Calculated properties

Crystal; System; Theory; Remark; Thermodynamic charge transition level ε(+1/-1) referenced to the GaN valence band maximum [eV]
interstitial H near the interface of Al2O3 on GaN(0001); 4.6 Å into the amorphous Al2O3 from interface 2, the N face, (000-1), of GaN against Al2O3, bonded to 1 O at charge +1, bonded to 1 Al at charge -1; r²SCAN; "one site in one model; its depth differs with its charge; the same calculation in HSE06 missed its lab check"; 2.20